Calculated properties

r2SCAN gives Sr2Ag4Zn3Sn (P-4m2) an average Bader volume of Sr of 20.1 Å3, an average Bader volume of Ag of 25.1 Å3, an average Bader volume of Zn of 19.2 Å3 and an average Bader volume of Sn of 27.0 Å3. r2SCAN predicts that UNiGa₅ (P4/mmm) has an average Bader charge of U of 1.19 e, an average Bader charge of Ni of -0.57 e and an average Bader charge of Ga of -0.12 e. r²SCAN+rVV10 gives KTl2AsCl6 (R-3) a n(K 3p) per atom summed over filled states of 6.0, a barycentre of the filled part of the K 3p band referenced to the valence band edge E_v of -12.07 eV, a n(Tl 6s) per atom summed over filled states of 2.0, a barycentre of the filled part of the Tl 6s band referenced to the valence band edge E_v of -3.18 eV, a n(Tl 6p) per atom summed over filled states of 0.7 and a n(As 4s) per atom summed over filled states of 2.0. r2SCAN predicts that LaMg₈Ir₄ (I4/mmm) has a density of states at the Fermi level of 0.46 per eV per atom. r2SCAN predicts that ZrTiNb3 (Cmcm) has an average Bader charge of Zr of 0.66 e, an average Bader charge of Ti of 0.80 e and an average Bader charge of Nb of -0.49 e. r²SCAN+rVV10 shifted to the HSE06 gap gives C₁₅H₁₅F₃N₄O₂ (P1̄) a long-wavelength limit of the optical refractive index n_∞ of 1.77, a high-frequency dielectric constant ε_∞ of 3.15, a real refractive index (589 nm) of 1.86, a long-wavelength birefringence of 0.519, a birefringence at 589 nm of 0.670 and an Abbe no. of 10. r²SCAN with spin–orbit coupling gives CsRbPdH₂ (R3m) a hole-band spin splitting of 47 meV and a SOC-induced conduction-band spin splitting of 5 meV. r2SCAN predicts that La₂Pt₄Al₃Sn (P4̄m2) has a single-crystal elastic constant C11 of 179 GPa, a single-crystal elastic constant C12 of 68.8 GPa, a single-crystal elastic constant C13 of 116 GPa, a single-crystal elastic constant C33 of 165 GPa, a single-crystal elastic constant C44 of 36.5 GPa and a single-crystal elastic constant C66 of 12.4 GPa. r2SCAN gives Sc₆NbAl₃ (P2₁/m) a magnetic moment per atom of 0.06 μ_B/atom. r2SCAN predicts that Hf₆Co₂N (P2₁/c) has a plasma frequency of 1.59 eV, an RMS Fermi velocity of 1.44 ×10⁵ m/s, a product of electrical resistivity ρ and carrier mean free path λ of 30.4 ×10⁻¹⁶ Ω m², a smallest principal plasma frequency of 1.26 eV, a max. plasma freq. of 1.91 eV and a ρ_0λ along the best axis of 21.4 ×10⁻¹⁶ Ω m². r²SCAN+rVV10 predicts that ordered Hg₀.₅Cd₀.₅Se (R3m) has an ε_1 at 633 nm of 8.1 and an ε_2 at 633 nm of 3.6. r2SCAN gives Pt₆AuIn (P4/mmm) an ε_1 at 633 nm of -9.7 and an ε_2 at 633 nm of 22.